At the HSE06 on r2SCAN+rVV10 geometries level, a Pca2_1 ZrO$_{2}$ (101) slab in vacuum (6 cation layers) (polar axis c, 1×2 cell, with 1 × (O²⁻ added on the positive face and O²⁻ taken off on the negative face) per 74 Å² cell) (remark: not checked against measurements) shows a vacuum level at the polarization's positive face minus that at its negative face of 0.28 eV.